Q: What does CCSD(T)//ωB97X-D3(BJ) give for the gas-phase dissociative electron attachment e⁻ + SiMe2F(NHSiMe3) → SiMe2(NHSiMe3) + F⁻ (remark: not checked against measurements)?
A: The Eth (thermochemical, 0 K) is 3.63 eV.

Q: What does CCSD(T)//ωB97X-D3(BJ) give for the fragmentation of gaseous WF₄(NH₂) into WF₄ and NH₂⁻ upon electron capture (remark: not checked against measurements)?
A: The Eth (thermochemical, 0 K) is 2.82 eV.

Q: What does PBE0-D3(BJ)//ωB97X-D3(BJ) give for the gas-phase ion-pair formation e⁻ + MnCp(CO)2(PF3) → MnCp(CO)2⁺ + PF3⁻ + e⁻ (remark: not checked against measurements; the double hybrid and the other functionals disagree; a ground state's spin is unsure)?
A: The Eth (thermochemical, 0 K) is 8.87 eV.

Q: What does CCSD(T)//ωB97X-D3(BJ) give for the loss of Cl⁻ from Nb(SiH₃)Cl₄ on gas-phase electron attachment to leave neutral Nb(SiH₃)Cl₃ (remark: not checked against measurements)?
A: The Eth (thermochemical, 0 K) is -0.18 eV.